DFT results

Within WC, the (0001) surface plane of Mo3Sn (No. 194) (9.3 Å slab) is found to have an average DOS within approximately ±0.2 eV of the Fermi level of 0.470 states/eV per atom. Within HSEsol, cuprite Cu2O is found to have a calculated bandgap energy of 2.1 eV. When it is measured, the band gap is 2.17 eV (cubic, 298 K). Within MACE-MPA-0 (machine-learned potential), NbWTi2O8 (No. 71) is found to have an average volume per atom of 12 Å^3/atom. The (110) surface of FeMn (Pm-3m) (5.9 Å film) was studied in r2SCAN meta-GGA, where its average nearest-neighbor distance equals 2.464 Å and its height difference between the highest and lowest nuclei in the film equals 4.605 Å. Within r2SCAN+rVV10, an arsenic-for-sulfur substitution (next to 3 Ti) in HfTiS4 (No. 164) (1-in-16 replacement) (remark: doubtful) is found to have a M_tot per cell of 0.312 Bohr magnetons and a largest single-site spin moment (m_max) of 0.087 Bohr magnetons. Within GGA-PBE, a neutral interstitial hydrogen atom in TaNb3N4 (No. 187) (supercell of 24 atoms) is found to have an average DOS within approximately ±0.4 eV of the Fermi level of 0.096 states/eV per atom. Within r2SCAN+D3(BJ), a two-dimensional crystal of AlSe (No. 12) (thickness of 4 layers) is found to have an electron affinity (EA) of 3.5 eV. Within DFT-LDA, a two-dimensional crystal of SnPtS2Se2 (No. 6) (1L) is found to have a directionally averaged hole effective mass (harmonic mean) of 0.408 m₀. The (11-20) surface of BaSrNF (R3m) (3.8 Å film) was studied in PBE+D4, where its ionization energy equals 2.0 eV. The (11-20) surface plane of Hg3S2Te (No. 156) (4.4 Å slab) was studied in r2SCAN meta-GGA, where its average nearest-neighbor distance equals 2.531 Å, its height difference between the highest and lowest nuclei in the film equals 3.139 Å and its shortest interatomic distance equals 2.475 Å. Within PBE+D3, a sheet of Al6Te2SSe3 (remark: doubtful) is found to have an electron affinity (EA) of 3.3 eV. A gallium-for-germanium substitution (site 2 of 3) in GeSi3 (No. 146) (1-in-6 replacement) was studied in GGA-PBEsol, where its lattice constant a equals 6.691 Å, its lattice parameter c equals 19.27 Å and its change in average atomic volume equals 0.083 %.